## B4 Ba2 O11 Sc2 (space group C2/c, no. 15), potassium dopant on a barium site
r²SCAN with HSE06 band edges results
remark: further charges may be stable
number of unpaired electrons per defect of charge 0: 1
number of unpaired electrons per defect of charge -1: 0.00